HISS predicts that β-As2Te3 (R-3m) (-4.5% uniaxial strain along [0001], other dimensions held) has a theoretical minimum direct energy gap of 0.372 eV. Measurements on unstrained As2Te3 (C2/m) find a band gap of 1.0 eV (298 K).